DFT results

Formula & Space group & Case & Functional & ²⁵Mg quadrupolar coupling constant C$_Q$ [MHz] & ∫(ρ↑ − ρ↓) dV over the atom's Voronoi cell [electrons] \\
\hline
cubic magnesium oxide & Fm$\bar{3}$m, no. 225 & Au on the Mg site, charge 0, spin 1/2, about D4h symmetry, nucleus: Mg with 6 O at 2.09 to 2.12 Å, 2.99 Å from the atom with the most spin, mean of 4 alike & r2SCAN on HSE06 geometries & 1.44 & -0.003 \\